Simulation summary

adsorbate-free Ru(0001), band of the antisymmetric deformation of CH3 bonded to N (mixed with the umbrella of CH3 bonded to N; the lower in wavenumber of 2 such; 4 modes per cell) at the reacting site after the step Ta(NMe2)5 → Ta(NMe2)4* + NMe2*, 1.0 nm² supercell
functional: r²SCAN+rVV10
remark: such values missed their lab check in r2SCAN+rVV10; the product may have lower forms
harmonic wavenumber of the band's lowest mode: 1369 cm-1
harmonic wavenumber of the band's highest mode: 1409 cm-1

Mo(110), with half a layer of O in threefold hollows (2×1), band of the rock of CH3 bonded to Si (mixed with the antisymmetric Si-C stretch of CH3 bonded to Si; the 3rd highest in wavenumber of 3 such; 3 modes per cell) at the reacting site after the step SiMe3(NMe2) → SiMe3* + NMe2*, 1.1 nm² cell
functional: r²SCAN+rVV10
remark: such values missed their lab check in r2SCAN+rVV10; the product may have lower forms
harmonic wavenumber of the band's lowest mode: 666 cm-1
harmonic wavenumber of the band's highest mode: 687 cm-1

adsorbate-free Ir(111), band of the rock of CH3 bonded to Si (the highest in wavenumber of 3 such; 3 modes per cell) at the reacting site before the step SiMe3* → SiMe2* + Me* (earlier: SiMe3(NMe2) dissociates at its bond to NMe2), 1.0 nm² supercell
functional: r²SCAN+rVV10
remark: such values missed their lab check in r2SCAN+rVV10
harmonic wavenumber of the band's lowest mode: 822 cm-1
harmonic wavenumber of the band's highest mode: 838 cm-1

α-cristobalite SiO₂(101) surface with 4.9 single silanol groups per nm², band of the symmetric C-H stretch of CH3 bonded to C (3 modes per cell) at the reacting site after the step O-HfCl3* + tBuOH → O-HfCl2(OtBu)* + HCl (earlier: HfCl4 binds at O-H and loses Cl as HCl), 1.6 nm² supercell
functional: r²SCAN+rVV10
remark: such values missed their lab check in r2SCAN+rVV10; the product may have lower forms
harmonic wavenumber of the band's lowest mode: 2996 cm-1
harmonic wavenumber of the band's highest mode: 3024 cm-1